Calculations on the gas-phase reaction ZnH(OiPr) → ZnH(OH) + propene with ωB97M-V//PBE0-D3(BJ) (remark: not checked against measurements) yield a reaction enthalpy change, ΔH_rxn (298 K) of 54.0 kJ mol⁻¹, a Gibbs energy change on reaction at 298 K and 1 bar of 4 kJ mol⁻¹, a Gibbs energy change on reaction at 500 K and 1 bar of -31 kJ mol⁻¹ and a Gibbs energy change on reaction at 700 K and 1 bar of -66 kJ mol⁻¹.
Calculations on Y:HfO2 (polar Pca2_1, 12.5% cation substitution, dopants clustered on adjacent sites, compensating vacancies on 3.12% of O sites) (stress-free, Hf28Y4O62 cell, single domain, axis 1 the long one and 3 along the polarization as counted from fluorite) with HSE06 hybrid DFT (remark: not checked against measurements) yield a piezoelectric strain constant d31 of 2.0 pm/V, a piezoelectric strain constant d32 of -3.7 pm/V, a piezoelectric strain constant d15 of 3.1 pm/V and a piezoelectric strain constant d24 of 10.3 pm/V.
With scalar-relativistic r2SCAN, we obtain for a pair of neutral C and Br atoms in vacuum (lowest electronic state found, spin-unrestricted) a number of unpaired electrons (nα − nβ) at r = 0.9 Å of 1, a number of unpaired electrons (nα − nβ) at r = 1 Å of 1, a number of unpaired electrons (nα − nβ) at r = 1.1 Å of 1, a number of unpaired electrons (nα − nβ) at r = 1.2 Å of 1, a number of unpaired electrons (nα − nβ) at r = 1.3 Å of 1 and a number of unpaired electrons (nα − nβ) at r = 1.4 Å of 1.
Calculations on a Ga atom (bonded to 4 O at 1.82 to 1.86 Å) (the 2nd highest in coupling of 3 such) in amorphous In-Ga-Zn oxide (In:Ga:Zn = 1:3:2) (defect-free, quenched sample 7) with r2SCAN with semicore states (remark: such values missed their lab check; a learned potential made the glass) yield a ⁷¹Ga quadrupole coupling C_Q (eQV_zz/h) of -13.8 MHz.
With LAK on r2SCAN geometries, we obtain for an O atom (neighbours Zn at 1.93 Å (which has 3 O), Zn at 1.97 Å (4 O), In at 2.11 Å (5 O), Zn at 2.26 Å (4 O); 3.2 Å from the defect) at interstitial H (charge -1; as H on metal; nearest metals Zn at 1.7 Å, Zn at 1.8 Å, In at 3.1 Å, In at 3.4 Å and Zn at 3.7 Å) in low-density amorphous InGaZnO4 (5.24 g/cm³) (remark: such values missed their lab check; a learned potential made the glass; the structure isn't a minimum in HSE06; usually not the lowest form at this charge; includes a lasting rearrangement of the glass) an oxygen-17 quadrupolar coupling C_Q of -2.25 MHz and an asymmetry parameter η of the electric field gradient tensor of 0.74.
Calculations on a free-standing 1.13 nm thick (110) film of CoSi2 (Fm-3m) (6 atomic layers, 300 K, current along [1-10]) with r2SCAN meta-GGA (remark: not checked against measurements) yield a ballistic Landauer conductance per width of 9.45 G₀/nm, a conductance per unit cross-section in the ballistic limit of 0.649 ×10¹⁵ S/m², a (G_bal/A)/(G_bal/A)_bulk of 0.813 and an electrical conductivity normalized to the bulk value for the same constant relaxation time of 0.631.
With r2SCAN ΔSCF on r2SCAN+rVV10 geometries, we obtain for a C atom (in C2H6Al; bonded to 3 H and Al) of reacted AlHMe2 (split into C2H6Al (on Rh) and H (on Rh)) on clean (111) surface of rhodium (coverage 1.01 per nm²) (remark: its lab check passed, but had no case like this; other products may be lower) a C 1s binding energy (referenced to the Fermi level, calibrated to one measured line) of 283.27 eV.
Calculations on the gas-phase reaction MoF4 + H2 → MoHF3 + HF with ωB97M(2)//PBE0-D3(BJ) (remark: not checked against measurements; oxidative addition wasn't searched) yield a one-step enthalpic barrier at 298 K, measured from the isolated reactants of 125.7 kJ mol⁻¹.
With scalar-relativistic Hartree-Fock, we obtain for a pair of neutral Co and Nb atoms in vacuum (lowest electronic state found, relative to the separate atoms) (remark: not checked against measurements) an interaction energy at a separation of 2 Å of 2.670 eV.
Calculations on C2H2 adsorbed on Ru/Si-terminated CsCl-type RuSi(110) with RPBE//rev-vdW-DF2 (remark: the same calculation in rev-vdW-DF2 missed its lab check on binding energies) yield a harmonic-oscillator adsorption free energy at 10 Pa, 200 °C of 0.19 eV, a harmonic-oscillator adsorption free energy at 10 Pa, 300 °C of 0.45 eV and a harmonic-oscillator adsorption free energy at 10 Pa, 400 °C of 0.71 eV.
With HSE06-D3//r2SCAN+rVV10, we obtain for MoCl5 adsorbed on hydroxylated α-Al2O3(0001), with 15.3 bridging OH per nm² (coverage 0.73 per nm², intact) (remark: not checked against measurements; at best metastable, as a reacted form is lower in r2SCAN+rVV10; a bond of the surface opens) an adsorption energy, defined as E(adsorbate/surface) − E(surface) − E(free adsorbate) of -1.30 eV.
Calculations on a Ga dangling bond (backed by three N) with Ge in place of the Ga near the interface of SiO2 on the polar faces of GaN (0.7 Å into the GaN from interface 1, the Ga face, (0001), of GaN against SiO2) with HISS (remark: one site in one model; the same calculation in HSE06 missed its lab check) yield an E(+2/+1) − EV, with EV of GaN of 1.54 eV and an E(+1/0) − EV, with EV of GaN of 2.35 eV.